Computed values

## MgTe2 (100) grown on hexagonal CdS (11-20)
r2SCAN+rVV10 with HSE06 band edges results
valence band offset (film relative to the substrate): 1.05 eV
conduction band offset (film relative to the substrate): 0.60 eV

## B in place of Si at the interface of C54-TiSi2(311) on Si(111), 1.3×10¹⁴ per cm²
DFT-r2SCAN results
remark: another sort of site lies lower; a nearly equal site gives another shift; the contact is strongly strained; a lone dopant may differ; an idealized interface; this method failed its lab check
energy on the substitutional site in the interior of Si relative to the main interface site: 0.74 eV
energy for Si-site substitution in the sixth atomic plane of Si with respect to the main interfacial site: 0.54 eV
E(Si site, 3rd atomic layer of Si) − E(main interface site): 0.12 eV
ΔE (substituting for Si in Si atomic layer 2, relative to the main interface site): 0.05 eV
relative energy E_rel on a lattice site in the 1st atomic plane of Si (main interface site taken as zero): 0.00 eV
E_bulk − E_interface for a substitutional dopant on the Si site of C54-TiSi2, with E_interface taken at the main interface site: 1.63 eV

## crystalline TaWC2 on amorphous ZrO2 with 7 O/nm² between them
DFT-r2SCAN results
remark: a learned potential made the glass
work function of the metal surface exposed by separating the interface: 5.478 eV

## AlSb (110) grown on tetragonal PbTiO3 (210)
r2SCAN+rVV10 with HSE06 band edges results
valence band offset (film relative to the substrate): 2.26 eV
conduction band offset (film relative to the substrate): 0.95 eV

## Ga0.875In0.125N/GaN heterojunction, (0001) orientation, at the in-plane lattice constant of GaN
HSE06 + spin-orbit coupling results
conduction band offset (second layer relative to the first layer): 0.340 eV
calculated energy gap of the first layer: 2.746 eV
calculated energy gap of the second layer: 3.223 eV

## AgAlO2 (10-10) grown on RbSmS2 (10-14)
r2SCAN+rVV10 with HSE06 band edges results
remark: 4f levels left out
valence band offset (film relative to the substrate): -0.39 eV
conduction band offset (film relative to the substrate): -0.60 eV

## Pd/GaAs junction, Pd(001) on GaAs(001), with Ge_Ga at the interface, 1.56 × 10¹⁴ atoms per square centimeter
DFT-r2SCAN results
remark: an idealized interface; this method failed its lab check on Si and Ge
n-type Schottky barrier ΦBn: 0.51 eV
barrier height for hole injection from the contact: 0.45 eV

## H-terminated diamond (110) covered by YTe
r2SCAN with HSE06 band edges results
remark: this method failed its lab check
Ec − EF at the interface: 4.90 eV
EF − Ev at the interface: 0.40 eV

## Si (111) covered by YAg
r2SCAN with HSE06 band edges results
remark: this method failed its lab check
Ec − EF at the interface: 0.30 eV
EF − Ev at the interface: 0.82 eV

## P63/mmc Ti2AlN(0001) on Cmc21 Si2N2O(110)
r2SCAN+rVV10 results
shortest interfacial contact distance: 2.02 angstrom
dipole-induced potential shift at the interface: 0.73 eV

## AlInAs2 (100) [zincblende (110)] on an AlSb (100) substrate
r2SCAN+rVV10 results
shortest interfacial contact distance: 2.40 angstrom
dipole-induced potential shift at the interface: -0.75 eV

## Zn0.875Mg0.125Se0.9375Te0.0625/GaAs0.75P0.125Sb0.125 on Ge(110)
HSE06 + spin-orbit coupling results
valence band offset (first layer relative to the second layer): -1.047 eV
calculated energy gap of the first layer: 2.267 eV
calculated energy gap of the second layer: 1.197 eV

## Zr2InN (0001) on a Cu3TaSe4 (110) substrate
r2SCAN+rVV10 results
shortest interfacial contact distance: 2.56 angstrom
dipole-induced potential shift at the interface: -0.58 eV

## IrO2 (100) on a Si3Ge (112) [diamond structure (110)] substrate
r2SCAN+rVV10 results
shortest interfacial contact distance: 1.67 angstrom
dipole-induced potential shift at the interface: 1.08 eV

## Mg(OH)2 (0001) on a RuO2 (101) substrate
r2SCAN+rVV10 results
remark: an idealized interface; this method failed its lab check
inverse interface capacitance 1/Ci (ions frozen): 3.6 m²/F
ΔEOT in the optical (ion-clamped) limit: 1.2 angstrom

## Tc (10-10) contact to CoAsS (010)
r2SCAN+rVV10 with HSE06 band edges results
remark: this method failed a lab check: a barrier's change between two metals on one substrate
Ec − EF at the interface: 0.69 eV
EF − Ev at the interface: 1.09 eV

## Sr-terminated SrZrO3 (010) covered by Mo (110)
r2SCAN+rVV10 with HSE06 band edges results
Ec − EF at the interface: 1.16 eV

## Gd5Si3 on Si(111), with segregated B
DFT-r2SCAN results
interfacial energy: 0.09 J m⁻²

## AgNbO3/KNb0.25Ta0.75O3 heterojunction, (001) orientation, at the in-plane lattice constant of KTaO3
a dielectric-dependent hybrid + spin-orbit coupling results
valence band offset (first layer relative to the second layer): 0.812 eV
calculated energy gap of the first layer: 2.241 eV
calculated energy gap of the second layer: 3.451 eV

## PtCoO2 (01-12) on a Sc2Se3 (001) substrate
r2SCAN+rVV10 results
remark: this method failed a lab check: work of separation
work of separation: 1.22 J m⁻²

## Mg in Ru at 550 K
DFT-r2SCAN results
ΔG_seg (bulk → GB): -0.638 eV
minimum segregation energy: -0.757 eV
misfit volume ΔV: 2.430 Å^3

## silver containing dissolved lead at 650 kelvin
DFT-r2SCAN results
ΔG_seg (bulk → GB): -0.292 eV
minimum segregation energy: -0.535 eV
misfit volume ΔV: 10.377 Å^3

## Pnma ScAlO3(110) on P63/mmc BN(0001)
r2SCAN+rVV10 with HSE06 band edges results
valence band offset (film relative to the substrate): -0.25 eV
conduction band offset (film relative to the substrate): 0.77 eV

## Sb2Te3 (0001) on a cubic C (111) substrate
r2SCAN+rVV10 results
shortest interfacial contact distance: 2.47 angstrom

## CuGaTe2 (110) on a cubic CdSe (110) substrate
r2SCAN+rVV10 results
work of separation: 0.93 J m⁻²
shortest interfacial contact distance: 2.40 angstrom
dipole-induced energy shift at the interface: -0.11 eV

## O-terminated diamond (001) covered by LaPt2
DFT-r2SCAN results
interfacial energy: -3.04 J m⁻²

## P4/mmm TiAl(110) on Fm-3m NaF(100)
r2SCAN+rVV10 results
shortest interfacial contact distance: 2.05 angstrom
dipole-induced potential shift at the interface: 2.11 eV

## Pm-3m HoHg(110) on R-3m Ca2PI(10-14)
r2SCAN+rVV10 results
remark: this method failed a lab check: work of separation
work of separation: 0.88 J m⁻²

## Ge(111)/NiGe(101) heterointerface with C atoms occupying Ge sites, 1.79 × 10¹⁴ atoms per square centimeter
DFT-HSE06 results
remark: another sort of site lies lower; a coarse k-mesh; a lone dopant may differ; an idealized interface; the same calculation in r2SCAN failed its lab check
change in n-type Schottky barrier height (doped − undoped): 0.13 eV

## CoPt (101) contact to SrMg2Bi2 (0001)
r2SCAN+rVV10 with HSE06 band edges results
remark: this method failed a lab check: a barrier's change between two metals on one substrate
Ec − EF at the interface: 0.34 eV

## SiGe (001) covered by PdCu3
DFT-r2SCAN results
interfacial energy: 0.08 J m⁻²

## Ni(111) on In2O3(01−12) (corundum structure)
r2SCAN+rVV10 with HSE06 band edges results
Ec − EF at the interface: -0.17 eV